Computed values

- gas-phase dissociative electron attachment e⁻ + Si(iPr)F3 → SiF3 + iPr⁻: B2GP-PLYP-D3(BJ)//ωB97X-D3(BJ) (remark: not checked against measurements) thermochemical onset at 0 K 4.28 eV
- gas-phase ion-pair formation e⁻ + TaCl4(OSiMe3) → TaCl4⁻ + OSiMe3⁺ (rearranged) + e⁻: r²SCAN-D4//ωB97X-D3(BJ) (remark: not checked against measurements; a ground state's spin is unsure) thermochemical onset at 0 K 9.30 eV
- reaction CHClBr(g) + e⁻ → CHCl⁺(g) + Br⁻(g) + e⁻: ωB97M-V//ωB97X-D3(BJ) (remark: not checked against measurements) thermochemical onset at 0 K 8.77 eV
- gas-phase electron-impact dissociative ionization e + GeH2F2 → GeH2F⁺ + F + 2e: ωB97M-V//ωB97X-D3(BJ) (remark: not checked against measurements) thermochemical onset at 0 K 13.69 eV
- the gas-phase dissociative electron attachment e⁻ + ZrCl2Br2 → ZrClBr2 + Cl⁻: ωB97M-V//ωB97X-D3(BJ) (remark: not checked against measurements) thermochemical onset at 0 K 1.25 eV
- electron-impact fragmentation of Mo(CO)(PH3) gas into the anion Mo(PH3)⁻ and the cation CO⁺: r²SCAN-D4//ωB97X-D3(BJ) (remark: not checked against measurements; a ground state's spin is unsure; the neutral has a lower form) thermochemical onset at 0 K 15.21 eV
- gas-phase dissociative ionization e⁻ + Fe(CO)3(CNMe) → Fe(CO)2(CNMe) + CO⁺ + 2 e⁻, CNMe: methyl isocyanide: B2GP-PLYP-D3(BJ)//ωB97X-D3(BJ) (remark: not checked against measurements; the double hybrid and the other functionals disagree; a ground state's spin is unsure; spin-contaminated; an electronic state is unsure) thermochemical onset at 0 K 16.17 eV
- gas-phase dissociative electron attachment e⁻ + Rh(iPr-amd)(CO)2 → Rh(CO)2⁻ + iPr-amd, iPr-amd: N,N'-diisopropylacetamidinato: ωB97M-V//ωB97X-D3(BJ) (remark: not checked against measurements) thermochemical onset at 0 K 2.13 eV